Calculated properties

According to r²SCAN+rVV10, Cl2 F6 Na3 Ta1(0 0 1) surface (No. 4) has a specific surface energy of 0.1 J m⁻².
At the r²SCAN+rVV10 level, Ge2 In1 Pt1 Th1(1 1 0) surface (No. 107) shows a specific surface energy of 0.8 J m⁻².